DFT results

When CaMgCo2Si2 [P-3m1] (at 3 GPa) is calculated with DFT-PBEsol, the average DOS within approximately ±0.2 eV of the Fermi level is 0.644 states/eV per atom, the spin polarization near E$_{F}$ is -7.44 % and the maximum local spin moment is 0.207 Bohr magnetons.
We ran PBEsol+U+SOC on the terbium platinum phosphide TbPtP [No. 216] and found that its average DOS within approximately ±0.2 eV of the Fermi level is 0.011 states/eV per atom, its maximum local spin moment is 5.870 Bohr magnetons and its largest single-atom μ$_{orb}$ (magnitude) is 1.069 Bohr magnetons.
When the lutetium tungsten fluoride LuWF$_{6}$ [No. 225] is calculated with WC, the average DOS within approximately ±0.2 eV of the Fermi level is 1.638 states/eV per atom.
We ran DFT (r2SCAN) on TiRu$_{3}$CN$_{3}$ [No. 156] (in the TiNb$_{3}$CN$_{3}$ lattice) and found that its average DOS within approximately ±0.2 eV of the Fermi level is 0.768 states/eV per atom.
When USeAs [No. 129] is calculated with PBEsol+SOC, the average DOS within approximately ±0.2 eV of the Fermi level is 1.478 states/eV per atom, the maximum local spin moment is 1.649 Bohr magnetons and the largest single-atom μ$_{orb}$ (magnitude) is 2.188 Bohr magnetons. Measurements on it find an ordered moment of 1.36 μB (for U, neutron diffraction).
We ran MS-B86bl on Fe2SnSi [P4/mmm] and found that its average DOS within approximately ±0.2 eV of the Fermi level is 0.332 states/eV per atom and its mean magnitude of the group velocity on the Fermi surface is 3.619 10⁵ m/s.
When the bismuth vanadium chloride BiVCl$_{6}$ [No. 148] is calculated with AM05, the average DOS within approximately ±0.2 eV of the Fermi level is 0.742 states/eV per atom, the spin polarization near E$_{F}$ is 100 % and the maximum local spin moment is 1.695 Bohr magnetons.
We ran DFT (LDA) on In$_{4}$SbSe$_{3}$ [No. 139] ((001)-plane biaxial strain: +1%, cell clamped out of plane) and found that its average DOS within approximately ±0.2 eV of the Fermi level is 0.374 states/eV per atom.
When RhNi4 [I4/mmm] is calculated with r²SCAN+rVV10, the average DOS within approximately ±0.2 eV of the Fermi level is 1.114 states/eV per atom, the spin polarization near E$_{F}$ is -69.48 %, the maximum local spin moment is 0.870 Bohr magnetons and the μ$_{orb}$ of the most magnetic element is 0.058 Bohr magnetons.
We ran hybrid DFT (HSE06) on PtTaNbTe6 [Cm] and found that its average DOS within approximately ±0.2 eV of the Fermi level is 0.196 states/eV per atom.
When the W-Co-Ag compound W$_{2}$CoAg [No. 25] (pressurized to 8 GPa) is calculated with DFT (LDA), the average DOS within approximately ±0.2 eV of the Fermi level is 0.804 states/eV per atom and the mean magnitude of the group velocity on the Fermi surface is 3.345 10⁵ m/s.
We ran DFT-PBEsol on the Fe-Co-Sn compound Fe$_{3}$Co$_{4}$Sn [No. 123] (in the Fe$_{3}$Co$_{4}$Ge lattice) and found that its average DOS within approximately ±0.2 eV of the Fermi level is 0.970 states/eV per atom, its spin polarization near E$_{F}$ is -63.02 %, its maximum local spin moment is 2.677 Bohr magnetons, its magnetocrystalline anisotropy energy E$_{MCA}$ (positive favors an easy axis) is -0.002 meV per atom, its K$_{u}$ is -0.035 MJ/m³ and its μ$_{orb}$ of the most magnetic element is 0.059 Bohr magnetons.